Simulation summary

Task: estimate the HISS result for AgINi2O6 (R3, no. 146) (-2% isotropic strain within the (0001) plane) (remark: not the ground state).
Answer: magnetic moment 0.40 μB per atom

When FeSi0.5Ge0.5 (alloy, cubic FeSi type, P213) is measured, the saturation moment per atom is 0.1 μB (polycrystal, 5 K, spontaneous moment, SQUID magnetometry).
Q: What does v2-sregTM give for Fe2SiGe (P21)?
A: The magnetic moment is 0.51 μB per atom.